| crystal | case | theory | remark | d(Al–C) [Å] | shortest adsorbate–surface Al–Si distance [Å] | longest adsorbate–surface Al–Si bond [Å] | z coordinate relative to the highest non-hydrogen atom of the slab without adsorbate [Å] |
|---|---|---|---|---|---|---|---|
| bare Si(111), with adatoms and rest atoms (2×2) | Al atom (in C2H6Al; bonded to 2 C, and to 2 Si of the surface) of reacted AlMe3 (split into C2H6Al (on Si) and CH3 (on Si)), coverage 0.65 per nm² | r2SCAN+rVV10 | the real surface's full reconstruction is left out; other products may be lower | 1.97 | 2.60 | 2.70 | 1.0 |